PBEsol gives Ti2AlC MAX phase (space group P63/mmc) a volume of 13.6 Å³ per atom.
PBE gives Sr$_2$TiSnO$_6$ (space group I4/m, tetragonal) (uniaxial strain ∥ [001]: +3%, transverse dimensions constant) an energy relative to the unstrained cell of 8.979 meV/atom and a uniaxial stress, positive in tension of 7.359 GPa.
rigid-ion Morse (force field) predicts that ordered Mg$_{0.5}$Zn$_{0.5}$O (space group Cm, monoclinic) has a volume of 11.9 Å³ per atom.
LDA gives AgGaOTe (space group R3m, rhombohedral) a density of states within about 0.2 eV of the Fermi level of 0.296 states/eV per atom.